Simulation summary

[HSE06] IrP2 [P21/c], (010) surface, film 5.8 angstroms in thickness: theoretical energy gap = 0.98 eV; vs measured: bulk IrP2 (arsenopyrite, P21/c): optical gap 1.1 eV (single crystal, 295 K, contains 0.24 wt% Sn and 0.006 wt% Cu, optical absorption)
[HSE03] VCs2F4 [I4/mmm], (100) surface, film 6.3 angstroms in thickness (remark: not the ground state): ionization energy = 2.34 eV
[rev-vdW-DF2] Sn2Pt4YCa [P-6m2], (11-20) surface, film 9.0 angstroms in thickness (remark: doubtful): electronic density of states near the Fermi level (within about 0.2 eV) = 0.477 states/eV per atom
[PBEsol] Ag8Al7Sn [C2/m], close pair: electronic density of states near the Fermi level (within about 0.4 eV) = 0.300 states/eV per atom